Crystal; System; Method; Remark; Result
clean monoclinic HfO₂(1̄11) surface; "Cl atom (in Cl5W; bonded to W; Cl-W 2.34 Å) of reacted WCl6 (split into Cl5W (on Hf and O) and Cl (on Hf)), coverage 0.76 per nm²"; r²SCAN on r²SCAN+rVV10 geometries; "other products may be lower; less sure, as electrons probably drifted into a level that the hole pulls down"; "net Bader charge of the core-ionized chlorine atom, core-hole charge included 0.09 e; adsorbate Bader electron gain in the core-hole state (overstates charge transfer) 0.28"
clean Mo(110); Cl atom (bonded to Al, and to 2 Mo of the surface) of intact adsorbed AlMeCl2, coverage 0.89 per nm²; r²SCAN on r²SCAN+rVV10 geometries; at best metastable, as a reacted form is lower; "ground-state Bader charge of Cl -0.75 e; net Bader charge of the core-ionized chlorine atom, core-hole charge included -0.15 e; adsorbate Bader electron gain in the core-hole state (overstates charge transfer) 0.61"
α-cristobalite SiO2(101) with 4.9 single silanols per nm²; "Cl atom (in C6H18ClSb2Si2; bonded to Sb) of the adsorbed product of the step O-SbCl2* + Sb(SiMe3)3 → O-SbCl(Sb(SiMe3)2)* + SiMe3Cl (earlier: SbCl3 binds at O-H and loses Cl as HCl), coverage 0.61 per nm²"; r²SCAN on r²SCAN+rVV10 geometries; "the product may have lower forms; less sure, as electrons probably drifted into a level that the hole pulls down"; "net Bader charge of the core-ionized chlorine atom, core-hole charge included 0.05 e; adsorbate Bader electron gain in the core-hole state (overstates charge transfer) 0.13"
p(2×1)-O/W(110) (0.5 ML, threefold hollow); Cl atom (bonded to 3 W of the surface) of reacted SiMe3Cl (split into C3H9Si (on O) and Cl (on W)), coverage 0.88 per nm²; r²SCAN on r²SCAN+rVV10 geometries; other products may be lower; "ground-state Bader charge of Cl -0.57 e; net Bader charge of the core-ionized chlorine atom, core-hole charge included -0.05 e; adsorbate Bader electron gain in the core-hole state (overstates charge transfer) 0.49"
clean bixbyite Y₂O₃(111) surface; "Cl atom (bonded to Mo, and to Y of the surface; Cl-Mo 2.42 Å, Cl-surface Y 3.08 Å) of intact adsorbed MoO2Cl2, coverage 0.52 per nm²"; r²SCAN on r²SCAN+rVV10 geometries; "partly dissociated, with a bond stretched by over 18%; at best metastable, as a reacted form is lower"; "ground-state Bader charge of Cl -0.64 e; net Bader charge of the core-ionized chlorine atom, core-hole charge included 0.04 e; adsorbate Bader electron gain in the core-hole state (overstates charge transfer) 0.24"
Si₀.₅Ge₀.₅(100)-(2×1):H with one H per dimer atom; "Cl atom (in AlCl2; bonded to Al; one of 2 alike) of the adsorbed product of the step Si-H* + AlCl3 → Si-AlCl2* + HCl, coverage 0.82 per nm²"; r²SCAN on r²SCAN+rVV10 geometries; "one random arrangement of the alloy; the product may have lower forms"; "ground-state Bader charge of Cl -0.80 e; net Bader charge of the core-ionized chlorine atom, core-hole charge included 0.01 e; adsorbate Bader electron gain in the core-hole state (overstates charge transfer) 0.37"
clean Pd(111); "Cl atom (in Cl4Mo; bonded to Mo, and to Pd of the surface; one of 4 alike) of the adsorbed product of the step MoCl5 → MoCl4* + Cl*, coverage 0.95 per nm²"; r²SCAN on r²SCAN+rVV10 geometries; "may be in another magnetic state; the product may have lower forms"; "ground-state Bader charge of Cl -0.49 e; spread of the Cl 2p3/2 initial-state shifts across like atoms (highest minus lowest) 0.12 eV"
clean Al(111); "Cl atom (in Cl2HSi; bonded to Si, and to Al of the surface) of reacted SiHCl3 (split into Cl2HSi (on Al) and Cl (on Al)), coverage 0.91 per nm²"; r²SCAN on r²SCAN+rVV10 geometries; other products may be lower; "ground-state Bader charge of Cl -0.81 e; net Bader charge of the core-ionized chlorine atom, core-hole charge included -0.13 e; adsorbate Bader electron gain in the core-hole state (overstates charge transfer) 0.45"
bare β-Ga2O3(010); "Cl atom (in AlCl2; bonded to Al, and to Ga of the surface) of reacted AlCl3 (split into AlCl2 (on Ga and O) and Cl (on Ga)), coverage 0.73 per nm²"; r²SCAN on r²SCAN+rVV10 geometries; "the surface is metastable, as it has a lower form; other products may be lower"; "ground-state Bader charge of Cl -0.71 e; net Bader charge of the core-ionized chlorine atom, core-hole charge included 0.02 e; adsorbate Bader electron gain in the core-hole state (overstates charge transfer) 0.23"
clean h-La₂O₃(0001) surface; Cl atom (bonded to Hf, and to 2 La of the surface) of intact adsorbed HfCl4, coverage 0.83 per nm²; r²SCAN on r²SCAN+rVV10 geometries; -; ground-state Bader charge of Cl -0.73 e
hydroxylated wurtzite ZnO(0001) (5.6 bridging OH/nm²); Cl atom (bonded to B) of intact adsorbed BCl3, coverage 0.92 per nm²; r²SCAN on r²SCAN+rVV10 geometries; "the slab has an unscreened polarization field; at best metastable, as a reacted form is lower; a bond of the surface opens"; "ground-state Bader charge of Cl -0.74 e; net Bader charge of the core-ionized chlorine atom, core-hole charge included 0.04 e; adsorbate Bader electron gain in the core-hole state (overstates charge transfer) 0.18"
bare C54-phase TiSi₂(001); Cl atom (bonded to Mo) of intact adsorbed MoCl5, coverage 0.64 per nm²; r²SCAN on r²SCAN+rVV10 geometries; "the thin slab distorts; the surface is metastable, as it has a lower form; at best metastable, as a reacted form is lower"; ground-state Bader charge of Cl -0.58 e